First-principles data

(120) Cs3TaTe4 surface (Pnma) by r2SCAN+rVV10 => surface formation energy 0.26 J/m²
(0001) Mg6Zn7InTe7Se7 surface (R3) by DFT (r2SCAN) (remark: may be polar) => surface formation energy 0.54 J/m²
(0001) Al2SiS2 surface (R-3m) by r2SCAN+D4 => surface formation energy 0.10 J/m²
(112) Sr4Bi2Te surface (I-42d) by DFT (r2SCAN) (remark: may be polar) => surface formation energy 0.56 J/m²
(221) La3GeN surface (Pm-3m) by DFT (r2SCAN) => surface formation energy 0.85 J/m²
WPt2 (Cmcm), (010) surface by DFT (r2SCAN) => surface formation energy 2.24 J/m²
Lu4Rh7Ge6 (Im-3m), (111) surface by DFT (r2SCAN) => surface formation energy 1.62 J/m²
(001) TaVC2 surface (I4_1/amd) by DFT (r2SCAN) => surface formation energy 1.52 J/m²
(113) ordered Mg0.5Cd0.5Se surface (P-4m2) by r2SCAN+rVV10 => surface formation energy 0.69 J/m²
Mn2GaB2 (Cmmm), (061) surface by DFT (r2SCAN) => surface formation energy 1.46 J/m²
MgZnSiO4 (Pnma), (201) surface by DFT (r2SCAN) => surface formation energy 1.28 J/m²
(100) SnNb2AsO7F surface (Pc) by r2SCAN+rVV10 => surface formation energy 0.26 J/m²
Y2RuRh (Fm-3m), (110) surface by DFT (r2SCAN) => surface formation energy 1.65 J/m²
(123) CCdTS surface (I-4) by r2SCAN+rVV10 (remark: may be polar) => surface formation energy 0.66 J/m²
(21-30) Hf3Ta2Si3B surface (P6_3/mcm) by DFT (r2SCAN) => surface formation energy 2.41 J/m²
(411) Pd4Pt4Bi surface (I4/mmm) by r2SCAN+rVV10 => surface formation energy 1.82 J/m²